Calculations on Cu5C2S (P6_3mc) with r²SCAN yield a magnetic moment per atom of 0.00 μB/atom.
With r2SCAN+rVV10, we obtain for Al2NbVTe6 (P-1) a magnetic moment per atom of 0.03 μB/atom.